DFT results

## WMoPt2 (P4/mmm)
DFT (r2SCAN) results
E_form: -0.23 eV atom⁻¹

## Be2MnO3 (Cc, no. 9)
DFT (r2SCAN) results
E_form: -2.52 eV atom⁻¹